Simulation summary

amorphous SnO2, reaction Sn-O + HBr → Sn-Br + H-O of one molecule with one Sn-O bond, at one 2.04 Å bond picked for a low transition state, with the attacked Sn bonded to 6 O, and the leaving O to 3 Sn at angles of 100° and 121° to the bond, in the product by r²SCAN+rVV10 (remark: a learned potential made the glass; other bonds change too; the molecule splits at another bond first; the attacked bond doesn't fully break) -> interatomic distance from the attacked Sn center to the leaving-group O 2.16 angstrom, d(Sn–Br) between the attacked atom and the Br from the molecule 2.66 angstrom, Br–H distance (Br from the molecule, H the transferred atom) 3.23 angstrom, distance between the leaving O and the transferred H 1.04 angstrom